First-principles data

a peroxide O-O bond arising from self-trapping of holes (net charge +2) in the amorphous InGaZnO4 network (on atoms within a few Å of an O site at the top of the valence band, originally bonded to Zn at 1.97 Å, Ga at 1.99 Å, In at 2.13 Å, Zn at 2.16 Å) was studied in r2SCAN (remark: a learned potential made the glass; not checked against measurements, and a related check on crystals missed; a single hole may be bound too weakly; one site in one model; the holes would rather be in the valence band), where its effective two-electron correlation energy (U_eff) equals -0.47 eV.